compound, symmetry, method, remark, result
ZnAlON, Pmc2_1, r²SCAN, -, D_calc 4.61 g cm⁻³; formation energy with respect to competing phases -10 meV/atom; E_coh 4.87 eV per atom
BeGa2SiN4(100) surface, Pc, r²SCAN, may be polar, surface energy per unit area 2.5 J m⁻²